DFT results

[r2SCAN+rVV10] Ge(100)-(2×1) surface made up of H–Ge–Ge–OH dimers with all OH groups on one side of the row, band of the bend of OH bonded to Ge (the lower in wavenumber of 2 such; one mode per cell) at the reacting site after the step O-H* + Hf(NEtMe)4 → O-Hf(NEtMe)3* + HNEtMe, 1.3 nm² supercell (remark: the product may have lower forms): wave number (harmonic) = 959 cm⁻¹, harmonic wavenumber ν̃ of the deuterated analogue (D instead of H) = 708 cm⁻¹
[r2SCAN] amorphous ternary oxide containing indium and gallium in a mole ratio of 1 to 2, Ga atom (bonded to 4 O; 3.37 Å from the defect) at an O vacancy (charge +2; the missing O was bonded to 2 In and 1 Ga; nearest metals Ga at 2.1 Å, In at 2.4 Å, In at 2.7 Å, Ga at 3.0 Å and Ga at 3.4 Å) (remark: not checked against measurements; a learned potential made the glass; without the cell's charged background, about 0.2 eV higher per unit of positive charge; with the core hole its sign may differ): Ga 1s binding energy shift without final-state effects, relative to the Ga average in the defect-free film = 0.54 eV, Ga 1s binding energy shift without final-state effects, relative to the same atom in the absence of the defect = 0.28 eV
[HSE06] wurtzite AlN doped with 16.7% Fe on the cation sites, single-domain, fully relaxed Al40Fe8N48 supercell, one special quasi-random structure (remark: not checked against measurements; an electronic state is unsure): piezoelectric modulus e33 = 1.42 C m⁻², piezoelectric modulus e31 = -0.55 C m⁻², piezoelectric modulus e15 = -0.26 C m⁻², e31,f = -1.02 C m⁻²
[LAK ΔSCF on r2SCAN geometries] amorphous ternary oxide containing indium and zinc in a mole ratio of 1 to 3, In atom (with a share of the trapped electrons; neighbours O at 2.20, 2.28, 2.29 and 2.31 Å; nearest metal Zn at 2.73 Å; 1.7 Å from the defect) at an O vacancy holding one H (charge -1; as H on metal; the missing O was bonded to 3 In and 1 Zn; nearest metals In at 1.7 Å, Zn at 2.0 Å, Zn at 2.2 Å, Zn at 2.7 Å and Zn at 3.0 Å) (remark: not checked against measurements; a learned potential made the glass; it may ionize in a larger cell; metals trap two of the electrons, and in HSE06 such forms are almost never as stable as charge +1; without the cell's charged background, about 0.2 eV higher per unit of positive charge): In 3d binding energy relative to the average for indium in the defect-free film = -0.34 eV
[r2SCAN] polar orthorhombic (Pca21) Hf0.5Zr0.5O2 with Sc on 6.25% of the cation sites and compensating vacancies on 1.56% of the O sites, clamped to the polar phase's (001) plane at -3% biaxial strain, in its own lowest orientation, one quasi-random Hf15Zr15Sc2O63 cell (remark: not checked against measurements): ΔE vs. polar Pca21 film = -60.9 meV per formula unit
[HSE06 on r2SCAN geometries] amorphous ternary oxide containing indium and gallium in a mole ratio of 3 to 1, H atom (of a hydroxyl; nearest O at 0.972 and 2.32 Å; its O has In at 2.13 Å (which has 6 O), Ga at 2.20 Å (5 O), In at 2.25 Å (5 O)) at interstitial H (charge +1; as a hydroxyl; nearest metals In at 2.8 Å, Ga at 2.9 Å, In at 2.9 Å, In at 3.1 Å and In at 3.1 Å) (remark: such values missed their lab check, which had only other elements; a learned potential made the glass; includes a lasting rearrangement of the glass): C_Q (e²qQ/h) of ²H = 0.280 MHz, ηQ = 0.01
[r2SCAN] In-Ga-Zn oxide (amorphous, 5:1:6 metal atomic ratio), O atom (bonded to 2 In and 2 Zn; 2.78 Å from the defect) at an O vacancy holding one H (charge -1; as H on metal; the missing O was bonded to 1 In, 1 Ga and 2 Zn; nearest metals Zn at 2.0 Å, In at 2.1 Å, Zn at 2.3 Å, Ga at 2.4 Å and Zn at 2.9 Å) (remark: not checked against measurements; a learned potential made the glass; it may ionize in a larger cell; metals trap two of the electrons, and in HSE06 such forms are almost never as stable as charge +1; without the cell's charged background, about 0.2 eV higher per unit of positive charge; with the core hole its sign may differ): O 1s binding energy shift without final-state effects, relative to the O average in the defect-free film = -0.45 eV, O 1s binding energy shift without final-state effects, relative to the same atom in the absence of the defect = -0.11 eV
[rev-vdW-DF2] isolated Ag adatom on H-terminated Si(100)-(2×1) (one H per dimer atom) (remark: the same calculation in r2SCAN+rVV10 missed its lab check on barriers; it lies within the top layers, so is no ordinary adatom): lowest hopping diffusion barrier = 0.086 eV, hopping diffusion barrier E_hop along the next-easiest direction after the easiest = 0.646 eV